At the r²SCAN+U+V level, tetragonal MnZnF₄ (#109) (element: Mn) shows a mean U by linear response in r2SCAN of 4.83 eV and a mean V to the ligands by linear response in r2SCAN of 1.21 eV.
According to r²SCAN+U+V, orthorhombic Mn₂CsF₆ (#74) (element: Mn) has a mean U by linear response in r2SCAN of 6.37 eV and a mean V to the ligands by linear response in r2SCAN of 1.39 eV.
At the r²SCAN+U+V level, monoclinic SnCo₂Se₃S (#8) (element: Co) shows a mean U by linear response in r2SCAN of 5.80 eV and a mean V to the ligands by linear response in r2SCAN of 0.35 eV.
According to r²SCAN+U+V, α-MoCl3 (C2/m) (element: Mo) has a mean U by linear response in r2SCAN of 3.32 eV and a mean V to the ligands by linear response in r2SCAN of 0.21 eV.
At the r²SCAN+U+V level, orthorhombic PdCoLiF₆ (#65) (element: Co) shows a mean U by linear response in r2SCAN of 5.05 eV and a mean V to the ligands by linear response in r2SCAN of 0.63 eV.